DFT results

crystal, space group, system, functional, density of states within about 0.2 eV of the Fermi level [states/eV per atom]
Ir, P63/mmc, "(0001) surface, 15.5 Å film", hybrid DFT (HSE06), 0.978